Compound & Space group & Case & Theory & Remark & Result \\
\hline
InGa2AsSb2 & P3m1 & Ge substituting for Ga (site 2 of 4), 1 in 12 & WC & doubtful: it includes the strain energy of another functional's geometry & substitution energy E$_{sub}$ 0.8 eV \\
ScAu$_{8}$Ag$_{2}$ & - & film, in (100) orientation,, about 14 Å thick (on the ordered crystal's own axes), with Li for the outermost Ag & vdW-DF-cx & - & work function 3.5 eV \\
Ti6CO2 & Pnnm & neutral C interstitial, 36-atom cell & SOGGA & doubtful: a label or description may not fit the structure that was computed & N(E) within ~0.4 eV of E$_{F}$ 0.693 states/eV per atom \\
ScOCl (scandium oxychloride) & - & I$_\text{Cl}$ in a sheet, 1 in 8 & LDA & doubtful & ionization energy 7.3 eV \\
rock-salt ruthenium monohydride & - & (110)-oriented surface, 11.2 Å film & PBEsol & - & calculated E$_{g}$ 0.0 eV \\
InAlPSb & P222$_{1}$ & - & r2SCAN & - & lattice parameter a 6.024 Å; b lattice parameter 6.029 Å; lattice constant c 6.006 Å \\
B2 ruthenium monosilicide & - & Li$_\text{Si}$, 1 in 16 & PBEsol & - & N(E) within ~0.4 eV of E$_{F}$ 0.238 states/eV per atom \\
ScGeO & P4/nmm & (100)-oriented surface, 9.2 Å film & HSE06 & - & N(E) within ~0.2 eV of E$_{F}$ 0.112 states/eV per atom \\
zinc-blende cadmium sulfide & F$\bar{4}$3m & Fe$_\text{Cd}$, 1 in 16 & N12 & - & net spin magnetic moment per cell 3.999 μ_B; maximum local spin moment 3.162 μ_B \\
ScHfRuCo & P4mm & - & PBEsol & doubtful & net spin moment 0.0 Bohr magnetons per atom \\
Ag$_{4}$In$_{5}$ & C2/m & - & PBEsol & - & bulk modulus K 64 GPa \\
SrAuZnSi$_{2}$ & I$\bar{4}$m2 & (100)-oriented surface, 8.5 Å film & LDA & - & N(E) within ~0.2 eV of E$_{F}$ 0.364 states/eV per atom \\
Zr$_{2}$ZnC & Cmcm & (001)-oriented surface, 4.5 Å film & BEEF-vdW & doubtful: it includes the strain energy of another functional's geometry & surface formation energy 1.6 J m⁻² \\
Y$_{2}$ScRh$_{3}$ & P4/mmm & (110)-oriented surface, 9.3 Å film & WC & - & N(E) within ~0.2 eV of E$_{F}$ 0.675 states/eV per atom \\
PbSi$_{2}$C$_{3}$ & P3m1 & neutral v$_\text{C}$ (site 3 of 6), 36-atom cell, from the pure elements & vdW-DF-C09 & doubtful: it includes the strain energy of another functional's geometry & formation energy E$_{f}$ -1.6 eV \\
KBa2BiO5 & Immm & - & DD-r²SCANH & - & calculated E$_{g}$ 4.2 eV \\
BaTlAs & P3m1 & Pt$_\text{Tl}$, 1 in 9 & r2SCAN & doubtful & substitution energy E$_{sub}$ 0.3 eV \\
CaCuO$_{2}$ & P4/mmm & neutral O$_\text{i}$, 32-atom cell & HSE06 & - & N(E) within ~0.4 eV of E$_{F}$ 0.137 states/eV per atom \\
Zr$_{3}$Co$_{3}$Zn$_{2}$Hg & Amm2 & - & PBEsol & - & bulk modulus K 149 GPa \\
TiCrAl$_{6}$ & P4/mmm & - & TM & - & N(E) within ~0.4 eV of E$_{F}$ 0.430 states/eV per atom; spin polarization near E$_{F}$ -8.92 %; maximum local spin moment 2.152 μ_B \\
SnGe$_{3}$S$_{2}$Te$_{2}$ & Pm & - & mBEEF & - & calculated maximum gap around the Fermi energy 0.479 eV; calculated E$_{gap}$ (HOMO-LUMO) 0.479 eV \\
NbRuRhAl & - & film, in (110) orientation,, about 8 Å thick, with Ti for the outermost Al & PBEsol & - & work function 4.6 eV \\
TiNbMo$_{2}$Al$_{12}$ & I4/mmm & neutral v$_\text{Mo}$, 32-atom cell, from the pure elements & PBEsol & - & formation energy E$_{f}$ 1.5 eV \\
NbW$_{2}$MoB$_{4}$ & Amm2 & neutral v$_\text{W}$, 24-atom cell & r2SCAN & doubtful: the average over energy may be far from the value at the Fermi level itself, and can even change the other way & N(E) within ~0.4 eV of E$_{F}$ 0.332 states/eV per atom \\
Ir$_{3}$Si & I4/mcm & (101)-oriented surface, 8.7 Å film & HSE06 & - & N(E) within ~0.2 eV of E$_{F}$ 0.423 states/eV per atom \\
Pd8SbSe2 & C2/m & (100) surface, 7.0 Å film & r2SCAN & - & work function 4.7 eV \\
In$_{6}$PAs$_{5}$ & R3 & neutral As$_\text{In}$ (site 4 of 4), 48-atom cell & LDA & - & net spin magnetic moment per cell 0.000 μ_B; maximum local spin moment 0.000 μ_B \\
Sc$_{3}$IrGa$_{5}$ & P$\bar{6}$2m & (10$\bar{1}$0)-oriented surface, 11.4 Å film & HISS & - & calculated E$_{g}$ 0.0 eV \\
LaScC & Pmmn & Sr$_\text{La}$, 1 in 12 & AM05 & - & N(E) within ~0.4 eV of E$_{F}$ 0.934 states/eV per atom \\
Si$_{7}$C$_{5}$Ge$_{2}$ & Imm2 & Sb$_\text{Ge}$, 1 in 4 & PBEsol & - & N(E) within ~0.4 eV of E$_{F}$ 0.113 states/eV per atom \\
Sr$_{2}$OsO$_{6}$ & P$\bar{3}$ & neutral v$_\text{Sr}$, 27-atom cell, from the pure elements & TM & doubtful: it includes the strain energy of another functional's geometry & formation energy E$_{f}$ 7.7 eV \\
Mg$_{4}$IrRh$_{3}$ & R$\bar{3}$m & Al$_\text{Mg}$ (next to 3 Ir and 5 Rh), 1 in 16 & PBEsol & - & substitution energy E$_{sub}$ -1.8 eV \\